First-principles data

1. wurtzite BeO (P63mc), uniaxially strained by -0.75% along [0001]: PET-OMAD-S (machine-learned potential) strain energy 0.550 meV per atom, uniaxial stress σ (positive in tension) -3.422 GPa
2. RbY2InS4 (P-6m2), +2% equibiaxial strain in (11-20): optB88-vdW strain energy 5.763 meV per atom, avg. in-plane stress (+ = tension) 1.791 GPa
3. TiGeO4 (I-4m2), -2.4% equibiaxial strain in (110): optB88-vdW strain energy 9.988 meV per atom, avg. in-plane stress (+ = tension) -5.905 GPa
4. GaBP2 (P-4m2), uniaxially strained by -1% along [001]: optPBE-vdW strain energy 0.921 meV per atom, uniaxial stress σ (positive in tension) -1.796 GPa
5. GaB2N2P (I-4m2), (001)-plane biaxial strain: +2.4%, cell clamped out of plane: PET-OMat-S (machine-learned potential) strain energy 14.72 meV per atom, avg. in-plane stress (+ = tension) 9.579 GPa
6. LiIrSe2 (R-3m), -3% equibiaxial strain in (11-20): GGA-PBEsol strain energy 11.91 meV per atom, avg. in-plane stress (+ = tension) -3.656 GPa
7. BiSbV2O8 (P2), +4.5% equibiaxial strain in (100): GGA-PBEsol strain energy 9.031 meV per atom, avg. in-plane stress (+ = tension) 1.694 GPa
8. Sn2GePb5 (Cmm2), (001)-plane biaxial strain: +3%, cell clamped out of plane: PET-OMAD-S (machine-learned potential) strain energy 14.19 meV per atom, avg. in-plane stress (+ = tension) 1.885 GPa
9. SiN2 (Pa-3), [111] axis strained by +2%, remaining dimensions unchanged: r²SCAN+D3(BJ) strain energy 7.997 meV per atom, uniaxial stress σ (positive in tension) 17.48 GPa
10. ordered Cd0.25Hg0.75Te (Amm2), [001], [100] shear strain component = +3.6%: Stillinger-Weber (force field) strain energy 2.589 meV per atom, tangential stress 0.676 GPa
11. HfCu2 (P6/mmm), +2.25% equibiaxial strain in (0001): LDA (remark: doubtful) strain energy 10.94 meV per atom
12. YScIn2N4 (Pmm2), -2% uniaxial strain along [001]: r²SCAN strain energy 5.068 meV per atom, uniaxial stress σ (positive in tension) -6.191 GPa